{"formula": "C3Hf8N3", "sg": "C2/m", "case": "(001)-plane biaxial strain: +2%, cell clamped out of plane", "xc": "PET-OMAD-S (machine-learned potential)", "strain energy [meV/atom]": 15.84, "mean in-plane stress (negative in compression) [GPa]": 8.950}
{"formula": "Si3Ti3V2", "sg": "P63/mcm", "case": "biaxially strained by +3% in the (10-10) plane", "xc": "CHGNet 0.3.0 (machine-learned potential)", "strain energy [meV/atom]": 15.58, "mean in-plane stress (negative in compression) [GPa]": 5.800}
{"formula": "Cd2IP", "sg": "R3m", "case": "+1% [1-100] uniaxial strain", "xc": "DFT-LDA", "strain energy [meV/atom]": 0.515, "uniaxial stress (+ tensile, − compressive) [GPa]": 0.555}
{"formula": "6H-barium titanate", "case": "biaxially strained by -1% in the (0001) plane", "xc": "DFT (PBE)", "strain energy [meV/atom]": 2.683, "mean in-plane stress (negative in compression) [GPa]": -3.087}